Within PBE, CO$_{2}$ in P3$_{1}$21 (remark: doubtful: it includes the strain energy of another functional's geometry) is found to have an energy relative to the P41212 phase of 93.19 meV/atom.

Within PBE, SnF$_{2}$ in P4$_{1}$2$_{1}$2 (initial structure: P212121) is found to have an energy relative to the P41212 phase of 0.00 meV/atom.

Within rigid-ion Morse (force field), alpha-quartz SiO2 in P3121 is found to have an energy relative to the P41212 phase of -58.11 meV/atom.

Within PET-OMat-S (machine-learned potential), HS in P6$_{3}$mc (remark: doubtful: it includes the strain energy of another functional's geometry) is found to have an energy relative to the P41212 phase of 387.7 meV/atom.